First-principles data

compound, method, remark, result
β-Al1.25Ga0.75O3/β-AlGaO3 on β-Al1.25Ga0.75O3(010), a dielectric-dependent hybrid with spin–orbit coupling, -, electron barrier from the first layer into the second -0.213 eV; calculated first layer's gap 6.737 eV; calculated second layer's gap 6.453 eV
Tl(0001) contact to ML PtSe2, r2SCAN+rVV10, -, unrelaxed work of separation 0.581 J/m²; spacing 2.914 Å; work function of the contact 3.632 eV; change of vacuum level on adding the sheet 1.020 eV
tetragonal SrMoO4(101) with an orthorhombic Al2TiO5(010) overlayer, r2SCAN+rVV10 with HSE06 band edges, -, valence offset (film less substrate) -0.30 eV; conduction offset (film less substrate) -0.76 eV
tetragonal YSi2(001) deposited on cubic RbCl(100), r2SCAN+rVV10 with HSE06 band edges, this method failed a lab check: a barrier's change between two metals on one substrate, electron barrier 2.70 eV; hole barrier 3.59 eV
rhombohedral Zr3O(0001)/rhombohedral Ba3V2O8(0001) interface, r2SCAN+rVV10, -, shortest distance across 2.28 Å; interface dipole 3.82 eV
trigonal SnSe2(0001)/trigonal Te(10-10) interface, r2SCAN+rVV10, -, work of separation 0.23 J/m²; shortest distance across 3.39 Å; interface dipole 0.54 eV
cubic Ti3AlC(111)/rhombohedral Ba3As2O8(0001) interface, r2SCAN+rVV10, this method failed a lab check: work of separation, work of separation 2.47 J/m²
Au(001)/TiSi-terminated Ti5Si3(0001) stack, r2SCAN+rVV10, -, spacing 1.99 Å
Pmmn CuTe(001) on P63mc CdSe(11-20), r2SCAN+rVV10 with HSE06 band edges, this method failed a lab check: a barrier's change between two metals on one substrate, electron barrier 0.34 eV; hole barrier 1.12 eV
In3Ru electrode on a-SiO2, r2SCAN with HSE06 band edges, a learned potential made the glass; doubtful, hole barrier 5.156 eV
MgS/Ge0.90625Si0.09375 heterojunction (substrate: GaAs(110)), HSE06 with spin–orbit coupling, -, hole barrier from the first layer into the second -3.290 eV; calculated first layer's gap 4.532 eV; calculated second layer's gap 0.745 eV
R-3m BaSiF6(11-20) on Fm-3m NaH(100), r2SCAN+rVV10, -, work of separation 0.38 J/m²; shortest distance across 2.28 Å; interface dipole 0.42 eV
Mo(110)/polar orthorhombic hafnia-structured ZrO2(210) stack, r2SCAN+rVV10 with HSE06 band edges, -, electron barrier 1.80 eV
Fm-3m Cu(100) on I4/mcm Ir3Si(001), r2SCAN+rVV10, -, work of separation 4.83 J/m²; shortest distance across 2.49 Å; contact potential -0.84 eV
rhombohedral LaCuO3(01-12)/tetragonal HfO2(001) interface, r2SCAN+rVV10, -, shortest distance across 1.96 Å; interface dipole -3.33 eV
AuGa2/AlN(0001) interface, r2SCAN, -, interface energy 1.62 J/m²